Computed values

[r2SCAN] interstitial H in amorphous InGaZnO4, charge -1, as a hydroxyl whose O is bonded to Zn at 1.96 Å, Zn at 2.10 Å, In at 2.25 Å, with the next O 1.97 Å from H (remark: a learned potential made the glass; this method's wavenumbers just missed their lab check): harmonic O-H stretch wavenumber = 3482 cm-1, O-H bond length = 0.978 Å, Bader charge of H = 0.59 e